Ta₂O₃(SeO₃)₂ (space group P2₁/c, #14); r2SCAN meta-GGA; elastic constant C44: 47.3 GPa; elastic constant C55: 52.8 GPa; elastic constant C66: 28.8 GPa; elastic constant C15: -4.2 GPa; elastic constant C25: -3.7 GPa; elastic constant C35: -2.8 GPa
chromium(IV) fluoride (space group C2/c, #15); r2SCAN+U+rVV10; elastic constant C44: 11.3 GPa; elastic constant C55: 24.5 GPa; elastic constant C66: 16.3 GPa; elastic constant C15: -1.9 GPa; elastic constant C25: 4.4 GPa; elastic constant C35: -20.1 GPa
C₁₄H₁₅O₂₂S₄Sc₃ (space group P-1, #2); r2SCAN+rVV10; elastic constant C45: -9.4 GPa; elastic constant C46: -1.5 GPa; elastic constant C56: -1.3 GPa
Y₃Pt₃InSn₂ (space group Amm2, #38); r2SCAN meta-GGA; elastic constant C44: 59.2 GPa; elastic constant C55: 65.9 GPa; elastic constant C66: 65.2 GPa
MoPd2Pt3 (space group Cmmm); r2SCAN meta-GGA; elastic constant C44: 110 GPa; elastic constant C55: 126 GPa; elastic constant C66: 125 GPa
Sr₃RuN₃ (space group Cmcm, #63); r2SCAN meta-GGA; elastic constant C11: 152 GPa; elastic constant C12: 48.3 GPa; elastic constant C13: 38.9 GPa; elastic constant C22: 144 GPa; elastic constant C23: 33.8 GPa; elastic constant C33: 174 GPa
WPt2 (space group Cmcm); r2SCAN meta-GGA; elastic constant C11: 552 GPa; elastic constant C12: 209 GPa; elastic constant C13: 191 GPa; elastic constant C22: 523 GPa; elastic constant C23: 204 GPa; elastic constant C33: 547 GPa
NaTi₂O₄ (space group Pnma, #62); r2SCAN+U; elastic constant C44: 90.9 GPa; elastic constant C55: 77.4 GPa; elastic constant C66: 77.0 GPa
ScFe₂BP (space group I4mm, #107); r2SCAN meta-GGA; elastic constant C11: 231 GPa; elastic constant C12: 137 GPa; elastic constant C13: 79.7 GPa; elastic constant C33: 313 GPa; elastic constant C44: 113 GPa; elastic constant C66: 135 GPa
NbVO₄ (space group C2/m, #12); r2SCAN+U; elastic constant C46: -2.7 GPa
Zr₄AgSi₄ (space group C2/m, #12); r2SCAN meta-GGA; elastic constant C46: 7.9 GPa
CaPtIn₄ (space group Cmcm, #63); r2SCAN meta-GGA; elastic constant C44: 29.0 GPa; elastic constant C55: 44.3 GPa; elastic constant C66: 24.4 GPa
Sc₄ZnS₂ (space group Cmcm, #63); r2SCAN meta-GGA; elastic constant C44: 24.7 GPa; elastic constant C55: 53.1 GPa; elastic constant C66: 81.9 GPa
Zr5N6 (space group C2/m); r2SCAN meta-GGA; elastic constant C46: 9.9 GPa
MgNi6Al3 (space group P21/m); r2SCAN meta-GGA; elastic constant C11: 269 GPa; elastic constant C12: 130 GPa; elastic constant C13: 82.1 GPa; elastic constant C22: 253 GPa; elastic constant C23: 98.7 GPa; elastic constant C33: 301 GPa
CuMgO₂ (space group Cmme, #67); r2SCAN meta-GGA; elastic constant C44: 98.3 GPa; elastic constant C55: 63.6 GPa; elastic constant C66: 107 GPa